DFT results

r2SCAN gives the Co3YB2 (10-12) surface in P6/mmm, No. 191 a work function of 3.7 eV. r2SCAN+rVV10 predicts that In3SeS2 in Cmcm, No. 63 has a shear modulus of 16 GPa and a Young's modulus of 41 GPa.